PbPtO4 (space group I4_1md, No. 109), cell parameters taken from SnPtO4
functional: r2SCAN+rVV10
theoretical smallest direct gap: 1.149 eV

MnAgF6 (space group R-3, No. 148), cell parameters taken from ReAgF6
functional: MACE-MPA-0 (machine-learned potential)
softest optical mode frequency at q = 0 (negative if unstable): 49.09 cm⁻¹